First-principles data

Formula	Symmetry	System	Theory	Remark	Result
InGaZnO$_{4}$	P2/m	native Ga interstitial (Ga$_{\mathrm{i}}$), Ga and Zn ordered in rows, charge +1, on the In site with 6 O at 2.15 to 2.21 Å, atom: In with 4 O at 2.10 to 2.17 Å, 3 Ga at 2.39 to 2.96 Å and 1 Zn at 2.94 Å, part of the defect	PBEsol ΔSCF on r²SCAN geometries	such values missed their lab check, which had only other elements; metastable, as the same atoms form a lower defect	core-level In 3d binding-energy shift (relative to the mean over In's sites in the perfect crystal) -0.04 eV
InP	-	interstitial H (H$_{\mathrm{i}}$), charge -1, atom: In with 1 H at 2.06 Å and 4 P at 2.56 to 2.74 Å, 2.1 Å from the defect	HSE06 ΔSCF on r²SCAN geometries	such values missed their lab check, which had only other elements; one k-point can split like atoms by about 0.3 eV	core-level In 3d binding-energy shift (relative to the perfect crystal) -0.61 eV
amorphous indium gallium zinc oxide with an atomic ratio of In:Ga:Zn = 5:1:3	-	In atom (neighbours O at 2.05, 2.11, 2.13, 2.14 and 2.28 Å; nearest metal Zn at 3.13 Å), quenched, defect-free, sample ID 3	LAK ΔSCF on r²SCAN geometries	not checked against measurements; a learned potential made the glass	core-level In 3d binding-energy shift (relative to its element's mean in the defect-free film) -0.15 eV
bixbyite In$_{2}$O$_{3}$	-	Rh replacing In (Rh$_{\mathrm{In}}$), charge 0, on the In site with 6 O at 2.18 Å, atom: In with 6 O at 2.14 to 2.22 Å, 3.3 Å from the defect	PBEsol ΔSCF on r²SCAN geometries	such values missed their lab check, which had only other elements	core-level In 3d binding-energy shift (relative to the same site in the perfect crystal) -0.11 eV; core-level In 3d binding-energy shift (relative to the mean over In's sites in the perfect crystal) -0.10 eV
amorphous indium gallium zinc oxide with an atomic ratio of In:Ga:Zn = 4:2:3	-	In atom (with a share of the trapped electrons; neighbours O at 2.12, 2.20, 2.21, 2.23 and 2.29 Å; nearest metal In at 2.81 Å; 2.09 Å from the defect) at an O vacancy (charge 0; the missing O was bonded to 3 In; nearest metals In at 1.5 Å, In at 2.1 Å, In at 2.5 Å, Zn at 2.8 Å and Zn at 3.3 Å)	r²SCAN ΔSCF	not checked against measurements; a learned potential made the glass	core-level In 3d binding-energy shift (relative to its element's mean in the defect-free film) -0.46 eV
amorphous In-Ga-Zn oxide (In:Ga:Zn = 3:1:2)	-	In atom (with a share of the trapped electrons; neighbours O at 2.14, 2.18 and 2.28 Å; nearest metal Zn at 2.88 Å; 1.65 Å from the defect) at an O vacancy (charge 0; the missing O was bonded to 1 In and 3 Zn; nearest metals In at 1.7 Å, Zn at 2.0 Å, Zn at 2.3 Å, Zn at 2.5 Å and Zn at 3.4 Å)	LAK ΔSCF on r²SCAN geometries	not checked against measurements; a learned potential made the glass; it may ionize in a larger cell	core-level In 3d binding-energy shift (relative to its element's mean in the defect-free film) -0.55 eV
amorphous indium gallium zinc oxide with an atomic ratio of In:Ga:Zn = 3:2:1	-	nearest metal to an H on metal at an O vacancy holding one H (charge -1; with two electrons trapped on metals)	HSE06 ΔSCF on r²SCAN geometries	not checked against measurements; a learned potential made the glass; without the cell's charged background, about 0.2 eV higher per unit of positive charge; most sites may ionize in a larger cell; some sites include a lasting rearrangement of the glass; most sites are probably less stable than at charge +1	core-level In 3d binding-energy shift (relative to its element's mean in the defect-free film, mean over 4 sites where that is In) 0.00 eV; core-level In 3d binding-energy shift (relative to its element's mean in the defect-free film, lowest of 4 sites where that is In) -0.29 eV; core-level In 3d binding-energy shift (relative to its element's mean in the defect-free film, highest of 4 sites where that is In) 0.55 eV
amorphous indium gallium oxide with an atomic In:Ga ratio of 2:1	-	In atom (with a share of the trapped electrons; neighbours O at 2.05, 2.25 and 2.35 Å; H at 2.23 Å; nearest metal In at 2.91 Å; 1.71 Å from the defect) at an O vacancy holding one H (charge -1; as H on metal; the missing O was bonded to 3 In and 1 Ga; nearest metals In at 1.7 Å, Ga at 2.2 Å, In at 2.2 Å, Ga at 2.5 Å and Ga at 3.5 Å)	LAK ΔSCF on r²SCAN geometries	not checked against measurements; a learned potential made the glass; metals trap two of the electrons, and in HSE06 such forms are almost never as stable as charge +1; without the cell's charged background, about 0.2 eV higher per unit of positive charge	core-level In 3d binding-energy shift (relative to its element's mean in the defect-free film) -0.13 eV